DFT results

crystal & theory & remark & result \\
\hline
monoclinic MoTe$_2$(001)/hexagonal MoP(10$\bar{1}$1) junction & r2SCAN+rVV10 & - & work of interfacial separation 1.25 J/m2; shortest nearest-neighbour distance across the interface 2.67 Å; Φ(MoTe$_2$) − Φ(MoP) 0.311 eV \\
Fm-3m RbCl(110) on R-3m NaTmS2(10-14) & r2SCAN+rVV10 & - & work of interfacial separation 0.390 J/m2; shortest nearest-neighbour distance across the interface 2.80 Å; dipole potential step across the interface -1.26 eV \\
NaCl-type TbN(100)/tetragonal MnF$_2$(100) junction & r2SCAN+rVV10 & - & work of interfacial separation 0.610 J/m2; shortest nearest-neighbour distance across the interface 2.37 Å; dipole potential step across the interface -0.899 eV \\
cubic CoAl(110)/tetragonal SmSF(001) junction & r2SCAN+rVV10 & this method failed a lab check: work of separation & work of interfacial separation 1.34 J/m2 \\